compound	space group	case	theory	result
O4 Pt1 Ru1	Cmmm	-	MS1	volume 10.7 Å³/atom
Na2BeGeSe4	I-4	-	r2SCANh	computed band gap 2.97 eV
CaNi3	R-3m	-	PBEsol+U	volume 16.2 Å³/atom
O2 S3 Sb2 Sr2	C2/m	biaxially strained by +1.2% in the (001) plane	MACE-MPA-0 (machine-learned potential)	energy relative to the unstrained cell 1.792 meV/atom; mean in-plane stress, positive in tension 1.053 GPa